DFT-LDA run on LaScZr2P4 (P2/m), 1 + 1 superlattice finished: near-Fermi-level density of states (DOS, window half-width ≈ 0.4 eV) = 0.399 states/eV per atom
DFT (PBEsol) run on tetragonal Ti4ZnRh (P4/nmm, #129), periodic 2/2 multilayer finished: near-Fermi-level density of states (DOS, window half-width ≈ 0.4 eV) = 0.734 states/eV per atom
r2SCAN meta-GGA run on HfTiV4Mo2N4 (Pmn21), 2 + 2 superlattice finished: near-Fermi-level density of states (DOS, window half-width ≈ 0.4 eV) = 0.603 states/eV per atom
MS-B86bl run on rhombohedral Hg4SrAs2 (R-3m, #166) finished: near-Fermi-level density of states (DOS, window half-width ≈ 0.4 eV) = 0.325 states/eV per atom